Computed values

crystal, case, method, remark, result
the aqueous cleavage of the Si-Br bond of SiH3-Br by HF, "3 further explicit waters, etchant at 1 mol/L, associative path", r²SCAN-D4/SMD//B3LYP-D4, "this method missed its lab check; no saddle was found, so a constrained structure stands in for it", Gibbs energy of the Si–Br cleavage transition state (TS2) at 25 °C measured from the reactants at infinite separation 18.4 kJ/mol
tetragonal (P42/nmc) ZrO2:Ba with Ba at a cation-site fraction of 6.25% and compensating V_O at an O-site fraction of 3.12%, "polar-phase (111) in-plane lattice, ε∥ = +2%, this phase in its lowest-energy epitaxial orientation, single quasirandom Zr30Ba2O62 supercell", r²SCAN, "not checked against measurements; the tetragonal cell is distorted, and is tetragonal only on average", ⟨ε∞⟩ 4.96